According to DFT-PBEsol, a (010) slab of In2Sn (C2/m) (t_film = 5.0 Å) has an average nearest-neighbour interatomic distance of 3.140 Å, a slab thickness between the outermost nuclei of 3.266 Å and a shortest nearest-neighbor distance of 3.051 Å.

According to DFT-PBEsol, a (110) slab of ordered Hf0.5Ti0.5Si2 (F222) (t_film = 6.3 Å) has an average nearest-neighbour interatomic distance of 2.481 Å, a slab thickness between the outermost nuclei of 5.614 Å and a shortest nearest-neighbor distance of 2.414 Å.

According to DFT-PBEsol, a (010) slab of ordered GaP0.8As0.2 (Cm) (t_film = 3.9 Å) has an average nearest-neighbour interatomic distance of 2.298 Å, a slab thickness between the outermost nuclei of 2.723 Å and a shortest nearest-neighbor distance of 2.283 Å.

According to r²SCAN+D3(BJ), a sheet of VSe2 (P-3m1) (5 layers) has an average nearest-neighbour interatomic distance of 2.468 Å, a thickness excluding van der Waals radii of 27.87 Å and a mean layer spacing of 6.189 Å.

At the DFT-PBEsol level, a (001) slab of rock-salt hafnium(III) nitride (t_film = 6.8 Å) shows an average nearest-neighbour interatomic distance of 2.187 Å, a slab thickness between the outermost nuclei of 4.688 Å and a shortest nearest-neighbor distance of 2.116 Å.

At the DFT-PBE level, a (001) slab of Hf2ZrC3 (Immm) (t_film = 5.0 Å) shows an average nearest-neighbour interatomic distance of 2.281 Å, a slab thickness between the outermost nuclei of 3.235 Å and a shortest nearest-neighbor distance of 2.251 Å.

At the DFT-PBEsol level, a (10-10) slab of cinnabar-type mercury(II) selenide (t_film = 6.1 Å) shows an average nearest-neighbour interatomic distance of 2.522 Å, a slab thickness between the outermost nuclei of 4.117 Å and a shortest nearest-neighbor distance of 2.492 Å.

According to DFT-PBE, a (111) slab of L12 Ni3Fe (Pm-3m) (t_film = 8.2 Å) has an average nearest-neighbour interatomic distance of 2.453 Å, a slab thickness between the outermost nuclei of 6.073 Å and a shortest nearest-neighbor distance of 2.432 Å.

According to DFT-PBEsol, the (11-20) surface of w-BN (P63mc) (5.1 Å film) has an average nearest-neighbour interatomic distance of 1.462 Å, a slab thickness between the outermost nuclei of 3.720 Å and a shortest nearest-neighbor distance of 1.416 Å.

At the DFT-PBE level, the (110) surface of SnSiO4 (C2221) (10.5 Å film) shows an average nearest-neighbour interatomic distance of 1.709 Å, a slab thickness between the outermost nuclei of 8.002 Å and a shortest nearest-neighbor distance of 1.618 Å.

According to DFT-PBE, the (110) surface of β-Sn (I41/amd) (8.4 Å film) has an average nearest-neighbour interatomic distance of 3.008 Å, a slab thickness between the outermost nuclei of 6.282 Å and a shortest nearest-neighbor distance of 3.008 Å.

According to DFT-r2SCAN, the (10-11) surface of Al (R-3m) (5.8 Å film) has an average nearest-neighbour interatomic distance of 2.576 Å, a slab thickness between the outermost nuclei of 4.661 Å and a shortest nearest-neighbor distance of 2.543 Å.

At the DFT-PBE level, a (001) slab of TiWO4 (P-421m) (t_film = 11.6 Å) shows an average nearest-neighbour interatomic distance of 1.929 Å, a slab thickness between the outermost nuclei of 10.33 Å and a shortest nearest-neighbor distance of 1.889 Å.

At the r²SCAN+D3(BJ) level, a sheet of orthorhombic argentic fluoride (2 layers thick) shows an average nearest-neighbour interatomic distance of 2.064 Å, a thickness excluding van der Waals radii of 4.361 Å and a mean layer spacing of 2.917 Å.

According to DFT-PBE, a (100) slab of ordered InP0.5As0.5 (Pmn21) (t_film = 6.4 Å) has an average nearest-neighbour interatomic distance of 2.587 Å, a slab thickness between the outermost nuclei of 4.886 Å and a shortest nearest-neighbor distance of 2.544 Å.

According to PBE+D3(BJ), a sheet of 6R-plumbous iodide (3 layers thick) has an average nearest-neighbour interatomic distance of 3.241 Å, a thickness excluding van der Waals radii of 17.91 Å and a mean layer spacing of 7.057 Å.

According to DFT-PBEsol, a (100) slab of Ir3Ni2 (C2/m) (t_film = 7.5 Å) has an average nearest-neighbour interatomic distance of 2.525 Å, a slab thickness between the outermost nuclei of 6.423 Å and a shortest nearest-neighbor distance of 2.518 Å.

At the DFT-PBE level, a (111) slab of fcc metallic silver (t_film = 16.8 Å) shows an average nearest-neighbour interatomic distance of 2.920 Å, a slab thickness between the outermost nuclei of 14.29 Å and a shortest nearest-neighbor distance of 2.915 Å.

According to DFT-PBEsol, a (11-20) slab of PbGe3 (P3m1) (t_film = 6.3 Å) has an average nearest-neighbour interatomic distance of 2.593 Å, a slab thickness between the outermost nuclei of 5.226 Å and a shortest nearest-neighbor distance of 2.443 Å.

At the DFT-PBE level, a (110) slab of zinc-blende indium mononitride (t_film = 8.9 Å) shows an average nearest-neighbour interatomic distance of 2.142 Å, a slab thickness between the outermost nuclei of 7.254 Å and a shortest nearest-neighbor distance of 2.084 Å.

At the DFT-PBE level, a (100) slab of ordered W0.5Mo0.5Si2 (C2/m) (t_film = 7.9 Å) shows an average nearest-neighbour interatomic distance of 2.547 Å, a slab thickness between the outermost nuclei of 6.347 Å and a shortest nearest-neighbor distance of 2.537 Å.

According to DFT-PBEsol, a (001) slab of HfPtSi (Pnma) (t_film = 18.7 Å) has an average nearest-neighbour interatomic distance of 2.543 Å, a slab thickness between the outermost nuclei of 17.39 Å and a shortest nearest-neighbor distance of 2.425 Å.

According to PBE+D3(BJ), a sheet of Hf2TaS5Se (Cm) (2 layers) has an average nearest-neighbour interatomic distance of 2.507 Å, a thickness excluding van der Waals radii of 9.061 Å and a mean layer spacing of 5.865 Å.

According to DFT (LDA), a (110) slab of YLuN2 (P4/mmm) (t_film = 4.7 Å) has an average nearest-neighbour interatomic distance of 2.210 Å, a slab thickness between the outermost nuclei of 2.368 Å and a shortest nearest-neighbor distance of 2.149 Å.

At the DFT-PBE level, a (11-20) slab of delafossite LaCuO2 (t_film = 3.9 Å) shows an average nearest-neighbour interatomic distance of 1.911 Å, a slab thickness between the outermost nuclei of 1.790 Å and a shortest nearest-neighbor distance of 1.798 Å.

According to DFT-r2SCAN, a (110) slab of V2MoRu (Fm-3m) (t_film = 8.5 Å) has an average nearest-neighbour interatomic distance of 2.534 Å, a slab thickness between the outermost nuclei of 6.369 Å and a shortest nearest-neighbor distance of 2.513 Å.

At the DFT-PBE level, a (11-20) slab of ordered LiCl0.75Br0.25 (R-3m) (t_film = 7.4 Å) shows an average nearest-neighbour interatomic distance of 2.383 Å, a slab thickness between the outermost nuclei of 6.267 Å and a shortest nearest-neighbor distance of 2.322 Å.

At the DFT-r2SCAN level, a (110) slab of ordered Cd0.5Hg0.5Te (Pmc21) (t_film = 8.0 Å) shows an average nearest-neighbour interatomic distance of 2.770 Å, a slab thickness between the outermost nuclei of 5.896 Å and a shortest nearest-neighbor distance of 2.720 Å.

At the DFT-PBEsol level, a (110) slab of elemental rhodium (Fm-3m) (t_film = 13.4 Å) shows an average nearest-neighbour interatomic distance of 2.612 Å, a slab thickness between the outermost nuclei of 11.80 Å and a shortest nearest-neighbor distance of 2.571 Å.

According to DFT-PBEsol, the (111) surface of L12 Ag3Au (Pm-3m) (7.0 Å film) has an average nearest-neighbour interatomic distance of 2.858 Å, a slab thickness between the outermost nuclei of 4.677 Å and a shortest nearest-neighbor distance of 2.851 Å.

At the DFT-PBE level, the (100) surface of Pd2InSb (Pmma) (5.3 Å film) shows an average nearest-neighbour interatomic distance of 2.715 Å, a slab thickness between the outermost nuclei of 3.040 Å and a shortest nearest-neighbor distance of 2.636 Å.

At the PBE+D3(BJ) level, a sheet of ordered BiSbSe0.5Te2.5 (Pm) (2 layers thick) shows an average nearest-neighbour interatomic distance of 2.984 Å, a thickness excluding van der Waals radii of 17.55 Å and a mean layer spacing of 10.04 Å.